Computed values

r2SCAN run on cubic Rb4AgCd3F12 (#229) finished: field gradient Vzz (Rb) = 0.65 ×10²¹ V/m², field gradient's asymmetry (Rb) = 0.93, quadrupole coupling size (Rb) = 2.10 MHz, highest NQR line (Rb) = 1.19 MHz, field gradient Vzz (Ag) = 26.7 ×10²¹ V/m², field gradient's asymmetry (Ag) = 0.00